{"compound": "Fe6ZnGe6", "space_group": "P6/mmm", "method": "DFT (r2SCAN)", "colour CIELAB (L*)": 79, "colour CIELAB (a*)": -1, "colour CIELAB (b*)": 2, "colour CIELAB (C*)": 3}
{"compound": "Sr2CaSnO", "space_group": "P4/mmm", "method": "r²SCAN+rVV10", "colour CIELAB (L*)": 65, "colour CIELAB (a*)": 1, "colour CIELAB (b*)": -2, "colour CIELAB (C*)": 2}
{"compound": "MgFeZn", "space_group": "Imma", "method": "DFT (r2SCAN)", "states at the Fermi level [per eV per atom]": 0.47}
{"compound": "SrFe2O7B2", "space_group": "R32, no. 155", "method": "r²SCAN+U", "formation energy [eV per atom]": -2.40}
{"compound": "Eu2SeI2", "space_group": "R-3m, no. 166", "method": "r²SCAN+rVV10", "computed band gap [eV]": 0.18}
{"compound": "Am2LiBr6", "space_group": "C2/m, no. 12", "method": "hybrid DFT (HSE06)", "computed band gap [eV]": 0.00}
{"compound": "NaLiFeI5", "space_group": "C2/c", "method": "r²SCAN+U+rVV10", "net magnetic moment [μB per atom]": 0.00}
{"compound": "TcP3", "space_group": "Pnma", "method": "DFT (r2SCAN)", "elastic constant (C44) [GPa]": 159, "elastic constant (C55) [GPa]": 156, "elastic constant (C66) [GPa]": 94.4}
{"compound": "ThRb2TeO6", "space_group": "Fm-3m, no. 225", "method": "DFT (r2SCAN)", "electrons per atom (filled shells, Te 5s)": 0.7, "band centre from the valence band top (filled shells, Te 5s) [eV]": -8.86, "electrons per atom (filled shells, Te 5p)": 1.3, "band centre from the valence band top (filled shells, Te 5p) [eV]": -4.79, "electrons per atom (filled shells, O 2p)": 4.9, "band centre from the valence band top (filled shells, O 2p) [eV]": -1.76}
{"compound": "BaN", "space_group": "C2/m", "method": "hybrid DFT (HSE06)", "sizes of the largest moments within atomic spheres (N) [μB]": 0.19}
{"compound": "K3NaCo2Cl8", "space_group": "P-3m1", "method": "r²SCAN+U+rVV10", "nearest neighbours (Co–Cl) [Å]": 2.22, "nearest neighbours (Na–Cl) [Å]": 2.66, "nearest neighbours (K–Cl) [Å]": 2.94}
{"compound": "KCoNp2S4", "space_group": "Cmcm", "method": "hybrid DFT (HSE06)", "computed band gap [eV]": 1.21}
{"compound": "C5H11ClN4O", "space_group": "P2_1, no. 4", "method": "hybrid DFT (HSE06)", "computed band gap [eV]": 5.32}
{"compound": "Ba3GeCl2", "space_group": "Immm, no. 71", "method": "r²SCAN+rVV10", "interband ε2 (0.5 eV)": 7.8, "interband ε2 (0.75 eV)": 6.7, "interband ε2 (1 eV)": 6.5, "interband ε2 (1.25 eV)": 5.9, "interband ε2 (1.5 eV)": 6.8, "interband ε2 (2 eV)": 5.1}
{"compound": "AgLa2GeSe5", "space_group": "Cmc2_1, no. 36", "method": "r²SCAN+rVV10", "mean Bader basin volume (Ag) [Å³]": 19.6, "mean Bader basin volume (La) [Å³]": 22.0, "mean Bader basin volume (Ge) [Å³]": 15.9, "mean Bader basin volume (Se) [Å³]": 29.0}
{"compound": "Ca2NiPd3Ga4", "space_group": "P-4m2", "method": "DFT (r2SCAN)", "hydrostatic bulk modulus [GPa]": 84.6}